aqueous cleavage of the Si-O bond of Si(OH)2-O in the ring Si(OH)2O(Si(OH)2O) (a cluster model of strained SiO2) by HF2⁻, 3 additional explicit H₂O, etchant at 1 mol L⁻¹, associative reaction path; LC-ωPBE-D3(BJ)/SMD//B3LYP-D4 (remark: this method missed its lab check); overall free-energy barrier ΔG‡ (25 °C, largest climb from the reactants or any earlier minimum) 23.1 kJ/mol; log10 of the per-bond transition state theory rate in s⁻¹ at 25 °C in 1 M etchant 8.8
aqueous-phase scission of the germanium–silicon bond in Ge(SiH3)(OH)2-SiH3 (a molecular model for SiGe) by the NH2O⁻ ion, 3 additional explicit H₂O, etchant at 1 mol L⁻¹, associative reaction path; r2SCAN-D4/SMD//B3LYP-D4 (remark: this method missed its lab check; ωB97M-V's barriers for Ge and SiGe are far above those from measured etch rates); overall free-energy barrier ΔG‡ (25 °C, largest climb from the reactants or any earlier minimum) 89.1 kJ/mol; log10 of the per-bond transition state theory rate in s⁻¹ at 25 °C in 1 M etchant -2.8